[DFT (r2SCAN)] rock-salt InSe [Fm-3m]: density of states within about 0.2 eV of the Fermi level = 0.489 states/eV per atom, mean Fermi velocity = 8.343 10⁵ m/s
[DFT (LDA)] Se₈Sn₃Ti, 2D sheet, at the lattice parameters of ZrSn₃Se₈: density of states within about 0.2 eV of the Fermi level = 0.182 states/eV per atom
[vdW-DF-cx] C₂GaMo₄P [P6̄m2]: density of states within about 0.2 eV of the Fermi level = 0.598 states/eV per atom
[BEEF-vdW] LaMg₂Ni [Cmcm]: density of states within about 0.2 eV of the Fermi level = 0.619 states/eV per atom
[MS1] Al₄BaGe₄Sr [Cmmm], under +4.5% shear between [100] and [001]: density of states within about 0.2 eV of the Fermi level = 0.191 states/eV per atom
[DFT (PBEsol)] Ni₄Ta [I4/m]: density of states within about 0.2 eV of the Fermi level = 1.175 states/eV per atom
[DFT (PBEsol)] IrOSr₆ [P3̄1m]: density of states within about 0.2 eV of the Fermi level = 0.656 states/eV per atom, shear modulus (Hill average) = 7.33 GPa, Young's modulus (Hill average) = 19.36 GPa, elastic constant C11 = 30.45 GPa, elastic constant C12 = 9.15 GPa, elastic constant C13 = 7.26 GPa
[hybrid DFT (HSE06)] La2Au6Al [P-3m1], -1.6% uniaxial strain along [0001]: density of states within about 0.2 eV of the Fermi level = 0.354 states/eV per atom, uniaxial stress, positive in tension = -1.128 GPa
[LAK] As₃BaW [C2/m]: density of states within about 0.2 eV of the Fermi level = 0.337 states/eV per atom
[DFT (r2SCAN)] AuMo₂ [I4/mmm], at the lattice parameters of Ta₂Au: density of states within about 0.2 eV of the Fermi level = 0.893 states/eV per atom, mean Fermi velocity = 4.370 10⁵ m/s
[r2SCAN+SOC] IrMo₂O₆ [P3̄m1], P = 2.5 GPa (remark: not the ground state): density of states within about 0.2 eV of the Fermi level = 0.181 states/eV per atom, largest spin moment on one atom = 1.779 μB, largest orbital moment on one atom, in size = 0.057 μB
[DFT (PBEsol)] B2 indium monotelluride, P = 6 GPa: density of states within about 0.2 eV of the Fermi level = 0.604 states/eV per atom, mean Fermi velocity = 8.718 10⁵ m/s
[DFT (PBEsol)] Au₂Ge₂Np [I4/mmm] (remark: not the ground state; doubtful): density of states within about 0.2 eV of the Fermi level = 1.794 states/eV per atom
[DFT (r2SCAN)] Cu₆TiY [Pmm2]: density of states within about 0.2 eV of the Fermi level = 0.598 states/eV per atom
[TM] WB₄ (tungsten tetraboride) [Immm]: density of states within about 0.2 eV of the Fermi level = 0.084 states/eV per atom
[DFT (LDA)] B₄Ni [R3̄m], -0.8% (0001) biaxial strain: density of states within about 0.2 eV of the Fermi level = 0.171 states/eV per atom, energy relative to the unstrained cell = 1.206 meV/atom, mean in-plane stress, positive in tension = -3.475 GPa